ZrAu (P4/mmm) | HISS | near-Fermi-level density of states (DOS, window half-width ≈ 0.4 eV): 0.849 states/eV per atom
tetragonal Sn2Al2Ba(100) slab (P4/nmm, No. 129), film 5.1 angstroms in thickness | r2SCAN | surface energy γ: 0.5 J/m^2